| compound | symmetry | system | functional | result |
|---|---|---|---|---|
| WFe2Ni | P4/mmm | at 7.5 GPa | optB88-vdW | atomic volume 11.5 Å³/atom |
| Ta2Cu2Si2AsP | P4mm | - | PET-OMat-S (machine-learned potential) | C44 25.59 GPa; Poisson's ratio (Voigt–Reuss–Hill average) 0.362; v_L (polycrystal) 4.830 km/s; aggregate shear-wave velocity V_S 2.247 km/s; θ_D^el 307.5 K |